formula; space group; case; method; remark; result
elementary step MoO2I2* → MoOI2* + O* on O-covered Mo(321) with 10.8 preadsorbed O atoms per nm²; -; lateral cell area: 1.11 nm²; rev-vdW-DF2; "the barrier may be far too high, as the path may not begin at the reactant's lowest pose; the saddle has no imaginary mode on a rigid slab; the layer rearranges into a higher form than its reference, and a lower one may exist"; "Mo-O bond length in the transition state (breaking bond) 2.43 Å; Bader charge on the adsorbate in the transition state (net) -1.54 e; zero-point energy correction to the forward activation energy -0.03 eV"
amorphous 3:2:1 indium-gallium-zinc oxide; -; "O atom (bonded to 3 In and 1 Ga; 3.81 Å from the defect) at an O vacancy holding one H (charge +1; as H on metal; the missing O was bonded to 3 In; nearest metals In at 2.0 Å, In at 2.5 Å, In at 3.2 Å, In at 3.3 Å and Ga at 3.5 Å)"; LAK on r2SCAN geometries; "such values missed their lab check; a learned potential made the glass; the sign means little, as η is near 1"; C_Q(¹⁷O) -2.14 MHz
HfC; Fm-3m; magnesium incorporated on the hafnium sublattice, chemical-potential range limited by precipitation of the pure elements or by vacancies forming spontaneously, without other compounds as competing phases; optB86b-vdW on r2SCAN geometries; not checked against measurements; "dissolution energy of Mg from bulk Mg (Hf-rich) 3.88 eV; dissolution energy of Mg from bulk Mg (C-rich) 2.46 eV"
zircon-type HfSiO4; -; aluminum incorporated on the silicon sublattice complexed with nitrogen incorporated on the oxygen sublattice, charge +1, spin 1/2, about C1 symmetry, nucleus: O with 1 Si at 1.63 Å and 2 Hf at 2.16 to 2.29 Å, 2.65 Å from the atom with the most spin; DFT-HSE06; this charge is never the stable one; "oxygen-17 hyperfine interaction tensor eigenvalue closest to zero -1.43 MHz; principal component of A(¹⁷O) with the second-largest magnitude -1.71 MHz; oxygen-17 hyperfine interaction tensor eigenvalue farthest from zero -9.23 MHz; core spin-polarisation contribution to A_iso(¹⁷O) 1.86 MHz"
non-crystalline In-Ga oxide of metal composition In:Ga = 1:5; -; "In atom (neighbours O at 2.04, 2.09, 2.11, 2.13 and 2.24 Å; nearest metal Ga at 2.90 Å; 3.34 Å from the defect) at an O vacancy with one H 3.9 Å away (charge 0; as H on metal; the missing O was bonded to 1 In and 2 Ga; the metals nearest to the vacant site are Ga at 1.8 Å, In at 1.8 Å, Ga at 2.3 Å, In at 3.3 Å and Ga at 3.5 Å)"; DFT-r2SCAN; "not checked against measurements; a learned potential made the glass; this method's Ga and In couplings were 30 to 70% too small in two measured radicals; the isotropic part lacks core polarization; this form is never the stable one in HSE06"; "a_iso(¹¹⁵In) -39.9 MHz; smallest-magnitude principal value of the ¹¹⁵In hyperfine tensor -39.0 MHz; second-strongest principal hyperfine coupling to the indium-115 nucleus -39.7 MHz; ¹¹⁵In hyperfine interaction along the principal axis of strongest coupling -41.1 MHz"
monoclinic ZrO2; P21/c; Rh on Zr's site, charge +2, spin 3/2, about C1 symmetry, nucleus: O with 3 Zr at 2.06 to 2.14 Å, 5.25 Å from the atom with the most spin; PBEsol on HSE06 geometries; "a lower, rearranged state exists; the sign means little, as η is near 1"; ¹⁷O quadrupole coupling constant -0.52 MHz
a-SiO2 (4.1 OH/nm²); -; "P atom (in ClOP; bonded to O and Cl, and to 2 O of the surface) of the adsorbed product of the step O-H* + O-POCl2* → (O)2POCl* + HCl (earlier: POCl3 binds at O-H and loses Cl as HCl), coverage 0.69 × 10¹⁴ cm⁻²"; r2SCAN+rVV10; "one small patch, and a learned potential made the glass; the surface is metastable, as it has a lower form; the product may have lower forms"; "internuclear distance of the phosphorus-oxygen bond 1.47 Å; internuclear distance of the phosphorus-chlorine bond 2.00 Å; P–O(surf) bond length 1.56 Å; vertical offset Δz from the highest non-H atom of the pre-adsorption surface 0.3 Å"
elementary step SiHF2* + * → SiHF* + F* on Ir(100); -; -; optB88-vdW//rev-vdW-DF2; not checked against measurements; ΔE of reaction with adsorbates at infinite separation 0.72 eV
amorphous Al2O3 on amorphous InGaZn4O7; -; "O atom (bonded to 1 Al at 1.71 Å and 2 Zn at 1.90 to 1.93 Å; 4.3 Å from the defect's centre; 0.1 Å into the amorphous Al2O3 from the interface) at an O vacancy with 2 N in place of 2 O beside it (charge 0; 1.3 Å into the amorphous Al2O3 from the interface) in a stack"; r2SCAN ΔSCF on HSE06 geometries; "atoms' shifts narrowly missed their lab check; one small model of the interface; includes a wider rearrangement of the stack; atoms move off their sites"; core-level shift (CLS) of O 1s from its mean binding energy inside the pristine (defect-free) amorphous Al2O3 -1.05 eV
gas-phase ion-pair formation e⁻ + AlMe(NMe2)2 → AlMe(NMe2)⁻ + NMe2⁺ (rearranged) + e⁻; -; -; PBE0-D3(BJ)//ωB97X-D3(BJ); not checked against measurements; thermochemical threshold at 0 K 8.67 eV
Fd-3m Ge with [Be_Ge] = 1.4×10²¹ cm⁻³ (3.12% of lattice sites); -; periodic dopants in the neutral charge state, undoped r2SCAN lattice vectors, spin-orbit effects omitted, bottom of the conduction band taken at L; TASK on r2SCAN geometries; not checked against measurements; "E_VBM − EF 0.802 eV; energy difference between the conduction band edge and the Fermi level (Ec − EF) 1.529 eV"
amorphous 1:4:1 indium-gallium-zinc oxide; -; "Ga atom (neighbours O at 1.85, 1.86 and 1.95 Å; H at 1.61 Å; nearest metal Ga at 3.11 Å; 1.61 Å from the defect) at an O vacancy holding two H (charge +2; as one H on metal and a hydroxyl; the missing O was bonded to 2 Ga and 1 Zn; nearest metals Ga at 1.8 Å, Ga at 1.9 Å, Zn at 2.6 Å, Ga at 2.9 Å and Ga at 3.7 Å)"; DFT-r2SCAN; "such values missed their lab check; a learned potential made the glass; the sign means little, as η is near 1"; "C_Q(⁷¹Ga) 18.7 MHz; quadrupolar asymmetry parameter ηQ 0.99"
Pca2_1 Hf0.5Zr0.5O2 (010) slab in vacuum (6 cation layers); -; polarization ∥ c, Hf and Zr in alternate planes, 1 replacement(s) of 3 O by 2 N on every face per 27 Å² cell; LDA on r2SCAN+rVV10 geometries; "not checked against measurements; the bare film is only metastable"; formation energy from the clean slab per 2 N substituted for 3 O (NH3 consumed, H2O released, negative if exothermic) 4.956 eV
diamond (C); -; carbon interstitial complexed with the hydrogen interstitial, charge 0, Cs symmetry, atom: the defect's C, with 1 H and 3 C as neighbours; DFT-r2SCAN; -; "largest principal self-force constant with all other atoms frozen 93.4 eV/Å²; intermediate principal value of the onsite force-constant tensor Φii (all other atoms clamped) 70.6 eV/Å²; smallest eigenvalue of the on-site force-constant matrix with all other atoms held fixed 61.3 eV/Å²"
Mo2C; Pbcn; ζ-Fe2N type, a < c < b, shear system (010)[001] with the other five stress components relaxed; DFT-PBEsol; past the first instability in r2SCAN; "true shear stress at a shear strain of 21% 20.5 GPa; true shear stress at a shear strain of 21.9% 20.2 GPa"
wurtzite AlN; P63mc; boron incorporated on the aluminum sublattice complexed with zirconium incorporated on the aluminum sublattice, charge +1, atom: B with 4 N at 1.63 to 1.70 Å, part of the defect; r2SCAN ΔSCF; such values missed their lab check, which had only other elements; "B 1s XPS chemical shift vs. B on the Al site (q = 0) 0.47 eV; B 1s initial-state CLS vs. B_Al (q = 0) 0.48 eV; B 1s XPS shift due to final-state effects (referenced to boron substituting for aluminum in the 0 charge state) -0.01 eV"